Simulation summary

DFT (r2SCAN) run on enargite Cu₃AsS₄ finished: ⟨q_Bader⟩(Cu) = 0.57 e, ⟨q_Bader⟩(As) = 1.01 e, ⟨q_Bader⟩(S) = -0.68 e
DFT (r2SCAN) run on HfCuGe (space group I4/mmm) finished: bulk modulus = 148 GPa
r2SCAN+rVV10 run on C₂₂H₂₄N₄NiO₈ (space group No. 2) finished: electron effective mass at 7° from the normal to the bc plane = 7.5 m_0, effective mass of electrons at an angle of 9° to the crystallographic b axis = 10 m_0
DFT (r2SCAN) run on Pb₂LiIO₆ (space group No. 12) finished: electron effective mass along [010] = 0.99 m_0, electron effective mass at 16° from the normal to the bc plane = 1.3 m_0, electron mass 16° off the c-axis = 1.6 m_0
DFT (r2SCAN) run on ordered Hf₁.₅Ti₀.₅Rh (space group No. 99) finished: absorptive part ε_2 of the interband dielectric function averaged from 800 to 2500 nm = 36
r2SCAN+rVV10 run on GaNaTe₂ (space group No. 140) finished: in-plane electron effective mass m*_ab = 0.24 m_0, electron mass parallel to the c-axis = 0.21 m_0
DFT (r2SCAN) run on TlRbCs₂F₄ (space group No. 10) finished: ⟨q_Bader⟩(Cs) = 0.89 e, ⟨q_Bader⟩(Rb) = 0.89 e, ⟨q_Bader⟩(Tl) = 0.82 e, ⟨q_Bader⟩(F) = -0.87 e
r2SCAN+rVV10 run on C₄H₄N₄Cl₂ (space group No. 14) finished: elastic stiffness C11 = 20.9 GPa, elastic stiffness C12 = 11.6 GPa, elastic stiffness C13 = 4.5 GPa, elastic stiffness C22 = 23.2 GPa, elastic stiffness C23 = 8.2 GPa, elastic stiffness C33 = 60.6 GPa
hybrid DFT (HSE06) run on W₂Mn₂LaSr₃O₁₂ (space group No. 4) finished: largest absolute integrated magnetization in any Mn atomic sphere = 4.18 Bohr magnetons, largest absolute integrated magnetization in any W atomic sphere = 0.37 Bohr magnetons
DFT (r2SCAN) run on Al₅Mg₅Sr₂ (space group No. 47) finished: 3p orbital population per Al atom (occupied states) = 3.0, mean energy of the filled aluminum 3p states measured from the Fermi level = -2.66 eV
DFT (r2SCAN) run on SrCaSi (space group P4/nmm) finished: in-plane electron effective mass m*_ab = 0.68 m_0, electron mass parallel to the c-axis = 0.26 m_0
r2SCAN + spin-orbit coupling run on CdRb₂CsF₅ (space group No. 71) finished: valence-band spin splitting = 0.00 meV, k-linear spin-splitting coefficient of the valence band = 0.00 eV Å, conduction band spin-splitting energy = 0.00 meV, spin-splitting coefficient α_CB = 0.00 eV Å
r2SCAN+rVV10 run on RbTlSe (space group P21/m) finished: electron effective mass m_n* (density of states) = 0.52 m_0, N_C (300 K) = 9.3e+18 per cm³, energy separation between the two lowest conduction bands = 0.86 eV, hole mass = 1.1 m_0, density of states effective mass of holes = 2.3 m_0, effective density of states in the valence band at 300 K = 8.7e+19 per cm³
r2SCAN+U run on Pu2Br2F3 (space group C2/m) finished: distance to the convex hull = 37 meV per atom, calculated density = 8.31 g/cm³
r2SCAN+rVV10 run on InCs₆P₃ (space group No. 11) finished: mean energy of the filled phosphorus 3p states measured from the valence band edge = -0.71 eV
r2SCAN+rVV10 run on C5H4CoNO3P (space group P21/c) finished: average spin moment m_s per Co site including the moments it induces = 3 Bohr magnetons